Computed values

| Formula | Case | Theory | Remark | Result |
|---|---|---|---|---|
| amorphous gallium zinc oxide with an atomic Ga:Zn ratio of 5:1 | O atom (neighbours Ga at 1.87 Å (which has 5 O), Zn at 1.93 Å (4 O), Zn at 2.10 Å (4 O); 2.51 Å from the defect) at an O vacancy holding two H (charge +1; as two H on metals; the missing O was bonded to 2 Ga and 1 Zn; nearest metals Ga at 1.8 Å, Ga at 2.2 Å, Zn at 2.3 Å, Ga at 2.9 Å and Ga at 3.2 Å) | LAK on r²SCAN geometries | a learned potential made the glass; the structure isn't a minimum in HSE06; this form is never the stable one in HSE06 | local s spin magnetization inside the PAW sphere 0.002 electrons; p-orbital spin population in the atom's PAW sphere 0.062 electrons |
| amorphous gallium zinc oxide with an atomic Ga:Zn ratio of 1:5 | Ga atom (neighbours O at 1.86, 1.91 and 1.93 Å; nearest metal Zn at 3.02 Å; 1.8 Å from the defect) with the most spin in its sphere at an O vacancy holding one H (charge 0; as H on metal; the missing O was bonded to 1 Ga and 2 Zn; nearest metals Ga at 1.8 Å, Zn at 1.9 Å, Zn at 1.9 Å, Zn at 3.2 Å and Zn at 3.3 Å) | DFT (r2SCAN) | a learned potential made the glass; it may ionize in a larger cell; this form is never the stable one in HSE06 | local s spin magnetization inside the PAW sphere 0.170 electrons; p-orbital spin population in the atom's PAW sphere 0.109 electrons; n_d↑ − n_d↓ in the atom's PAW sphere -0.001 electrons |
| a-InGaZnO4 model prepared by cooling at 3 K/ps | H atom (neighbours Ga at 1.68 Å (which has 3 O), Ga at 1.98 Å (3 O); nearest O at 2.64 and 2.79 Å) at an O vacancy holding one H (charge 0; as H on metal; the missing O was bonded to 1 In and 2 Ga; nearest metals Ga at 1.8 Å, Ga at 2.2 Å, In at 2.4 Å, In at 3.2 Å and In at 3.7 Å) | DFT (r2SCAN) | a learned potential made the glass; it may ionize in a larger cell; this form is never the stable one in HSE06 | local s spin magnetization inside the PAW sphere 0.002 electrons |
| amorphous indium zinc oxide with an atomic In:Zn ratio of 2:1 | O atom (neighbours Zn at 1.97 Å (which has 4 O), In at 2.09 Å (3 O), In at 2.31 Å (6 O), In at 2.40 Å (5 O); 3.37 Å from the defect) at an O vacancy with one H 2.7 Å away (charge 0; as H on metal; the missing O was bonded to 3 In; the metals nearest to the vacant site are In at 1.7 Å, Zn at 2.4 Å, In at 2.5 Å, Zn at 2.5 Å and Zn at 3.2 Å) | LAK on r²SCAN geometries | a learned potential made the glass; the structure isn't a minimum in HSE06; it may ionize in a larger cell; this form is never the stable one in HSE06 | local s spin magnetization inside the PAW sphere 0.003 electrons; p-orbital spin population in the atom's PAW sphere 0.066 electrons |
| amorphous indium gallium oxide with an atomic In:Ga ratio of 1:2 | In atom (neighbours O at 2.06, 2.13, 2.17, 2.22 and 2.24 Å; H at 2.27 Å; nearest metal Ga at 3.18 Å; 2.27 Å from the defect) at an O vacancy holding one H (charge 0; as H on metal; the missing O was bonded to 3 Ga; nearest metals Ga at 1.6 Å, Ga at 1.9 Å, Ga at 2.3 Å, In at 3.3 Å and In at 3.7 Å) | HSE06 on r²SCAN geometries | a learned potential made the glass; it may ionize in a larger cell; this form is never the stable one in HSE06 | local s spin magnetization inside the PAW sphere 0.007 electrons; p-orbital spin population in the atom's PAW sphere 0.008 electrons; n_d↑ − n_d↓ in the atom's PAW sphere 0.004 electrons |
| amorphous phase of In-Ga-Zn-O with 1:1:4 cation stoichiometry | Zn atom (neighbours O at 1.90, 1.95, 2.02 and 2.41 Å; nearest metal Zn at 2.74 Å; 3.15 Å from the defect) at an O vacancy with one H 2.2 Å away (charge 0; as H on metal; the missing O was bonded to 4 Zn; the metals nearest to the vacant site are Zn at 1.5 Å, Zn at 2.3 Å, Zn at 2.9 Å, Zn at 3.1 Å and Zn at 3.2 Å) | DFT (r2SCAN) | a learned potential made the glass; it may ionize in a larger cell; this form is never the stable one in HSE06 | local s spin magnetization inside the PAW sphere 0.007 electrons; p-orbital spin population in the atom's PAW sphere 0.006 electrons; n_d↑ − n_d↓ in the atom's PAW sphere 0.013 electrons |
| amorphous In-Ga-Zn oxide (In:Ga:Zn = 3:1:2) | Ga atom (neighbours O at 1.85, 1.86, 1.87 and 1.87 Å; nearest metal In at 3.03 Å; 4.89 Å from the defect) at an O vacancy holding one H (charge 0; as H on metal; the missing O was bonded to 2 In and 1 Ga; nearest metals Ga at 1.8 Å, In at 2.4 Å, In at 2.5 Å, Ga at 3.1 Å and Zn at 3.2 Å) | LAK on r²SCAN geometries | a learned potential made the glass; it may ionize in a larger cell; this form is never the stable one in HSE06 | local s spin magnetization inside the PAW sphere 0.005 electrons; p-orbital spin population in the atom's PAW sphere 0.004 electrons; n_d↑ − n_d↓ in the atom's PAW sphere 0.001 electrons |
| amorphous phase of In-Ga-Zn-O with 1:2:1 cation stoichiometry | O atom (neighbours Ga at 1.86 Å (which has 3 O), Ga at 1.99 Å (6 O), In at 2.11 Å (6 O), In at 2.57 Å (5 O); 2.87 Å from the defect) at an O vacancy with one H 2.0 Å away (charge 0; as H on metal; the missing O was bonded to 2 Ga and 1 Zn; the metals nearest to the vacant site are Ga at 1.6 Å, Zn at 2.1 Å, Ga at 2.3 Å, Ga at 3.1 Å and Zn at 3.1 Å) | HSE06 on r²SCAN geometries | a learned potential made the glass; this form is never the stable one in HSE06 | local s spin magnetization inside the PAW sphere 0.005 electrons; p-orbital spin population in the atom's PAW sphere 0.056 electrons |
| amorphous In-Ga-Zn oxide (In:Ga:Zn = 2:1:2) | In atom (neighbours O at 2.07, 2.08, 2.15, 2.20 and 2.21 Å; nearest metal Zn at 2.97 Å; 7.35 Å from the defect) at an O vacancy holding one H (charge 0; as H on metal; the missing O was bonded to 2 Ga and 1 Zn; nearest metals Ga at 1.7 Å, Zn at 1.9 Å, Ga at 2.3 Å, Zn at 3.0 Å and In at 3.4 Å) | HSE06 on r²SCAN geometries | a learned potential made the glass; it may ionize in a larger cell; this form is never the stable one in HSE06 | local s spin magnetization inside the PAW sphere 0.002 electrons; p-orbital spin population in the atom's PAW sphere 0.000 electrons; n_d↑ − n_d↓ in the atom's PAW sphere 0.000 electrons |
| amorphous In-Ga-Zn oxide (In:Ga:Zn = 1:4:1) | Ga atom (neighbours O at 1.81, 1.82, 1.89 and 1.90 Å; nearest metal In at 2.85 Å; 6.15 Å from the defect) at an O vacancy holding one H (charge 0; as H on metal; the missing O was bonded to 3 Ga; nearest metals Ga at 1.8 Å, Ga at 2.1 Å, Ga at 2.3 Å, Zn at 2.8 Å and Ga at 3.1 Å) | HSE06 on r²SCAN geometries | a learned potential made the glass; this form is never the stable one in HSE06 | local s spin magnetization inside the PAW sphere 0.008 electrons; p-orbital spin population in the atom's PAW sphere 0.006 electrons; n_d↑ − n_d↓ in the atom's PAW sphere 0.000 electrons |
| amorphous gallium zinc oxide with an atomic Ga:Zn ratio of 1:1 | Ga atom (neighbours O at 1.86, 1.86 and 1.89 Å; H at 1.69 Å; nearest metal Zn at 2.82 Å; 1.69 Å from the defect) at an O vacancy holding one H (charge 0; as H on metal; the missing O was bonded to 1 Ga and 2 Zn; nearest metals Ga at 1.7 Å, Zn at 2.0 Å, Zn at 2.1 Å, Ga at 2.9 Å and Zn at 3.3 Å) | LAK on r²SCAN geometries | a learned potential made the glass; it may ionize in a larger cell; this form is never the stable one in HSE06 | local s spin magnetization inside the PAW sphere 0.001 electrons; p-orbital spin population in the atom's PAW sphere 0.009 electrons; n_d↑ − n_d↓ in the atom's PAW sphere 0.011 electrons |
| amorphous phase of In-Ga-Zn-O with 4:1:1 cation stoichiometry | Zn atom (neighbours O at 1.88, 1.90 and 2.05 Å; nearest metal In at 2.90 Å; 1.92 Å from the defect) at an O vacancy with one H 3.5 Å away (charge 0; as H on metal; the missing O was bonded to 2 In, 1 Ga and 1 Zn; the metals nearest to the vacant site are Zn at 1.9 Å, In at 1.9 Å, Zn at 2.7 Å, In at 2.7 Å and In at 3.5 Å) | LAK on r²SCAN geometries | a learned potential made the glass; it may ionize in a larger cell; this form is never the stable one in HSE06 | local s spin magnetization inside the PAW sphere 0.050 electrons; p-orbital spin population in the atom's PAW sphere 0.055 electrons; n_d↑ − n_d↓ in the atom's PAW sphere 0.007 electrons |
| amorphous indium gallium oxide with an atomic In:Ga ratio of 3:1 | O atom (neighbours Ga at 1.87 Å (which has 5 O), In at 2.23 Å (6 O), In at 2.27 Å (6 O), In at 2.53 Å (4 O); 2.65 Å from the defect) at an O vacancy holding one H (charge 0; as H on metal; the missing O was bonded to 2 In and 1 Ga; nearest metals In at 2.0 Å, Ga at 2.2 Å, Ga at 2.9 Å, In at 3.3 Å and In at 3.6 Å) | LAK on r²SCAN geometries | a learned potential made the glass; it may ionize in a larger cell; this form is never the stable one in HSE06 | local s spin magnetization inside the PAW sphere 0.009 electrons; p-orbital spin population in the atom's PAW sphere 0.049 electrons |
| amorphous In-Ga-Zn oxide (In:Ga:Zn = 5:1:6) | H atom (neighbours Zn at 1.86 Å (which has 3 O), In at 2.02 Å (5 O), In at 2.02 Å (2 O); nearest O at 2.70 and 2.71 Å) at an O vacancy holding one H (charge 0; as H on metal; the missing O was bonded to 2 In and 2 Zn; nearest metals In at 1.6 Å, In at 2.1 Å, Zn at 2.3 Å, Zn at 3.1 Å and Zn at 3.5 Å) | DFT (r2SCAN) | a learned potential made the glass; it may ionize in a larger cell; this form is never the stable one in HSE06 | local s spin magnetization inside the PAW sphere 0.034 electrons |
| amorphous phase of In-Ga-Zn-O with 4:2:3 cation stoichiometry | In atom (neighbours O at 2.17, 2.18, 2.21, 2.21, 2.29 and 2.30 Å; nearest metal Zn at 3.02 Å; 7.31 Å from the defect) at an O vacancy holding one H (charge 0; as H on metal; the missing O was bonded to 3 In; nearest metals In at 2.1 Å, In at 2.2 Å, In at 2.3 Å, Ga at 3.0 Å and Zn at 3.4 Å) | LAK on r²SCAN geometries | a learned potential made the glass; it may ionize in a larger cell; this form is never the stable one in HSE06 | local s spin magnetization inside the PAW sphere 0.003 electrons; p-orbital spin population in the atom's PAW sphere 0.001 electrons; n_d↑ − n_d↓ in the atom's PAW sphere 0.000 electrons |
| amorphous phase of In-Ga-Zn-O with 1:3:2 cation stoichiometry | In atom (neighbours O at 2.10, 2.11, 2.11, 2.15 and 2.21 Å; nearest metal Ga at 3.04 Å; 4.73 Å from the defect) at an O vacancy holding one H (charge 0; as H on metal; the missing O was bonded to 1 In and 2 Ga; nearest metals Ga at 1.7 Å, In at 2.2 Å, Ga at 2.8 Å, Ga at 2.8 Å and Ga at 3.3 Å) | DFT (r2SCAN) | a learned potential made the glass; this form is never the stable one in HSE06 | local s spin magnetization inside the PAW sphere 0.002 electrons; p-orbital spin population in the atom's PAW sphere 0.000 electrons; n_d↑ − n_d↓ in the atom's PAW sphere 0.000 electrons |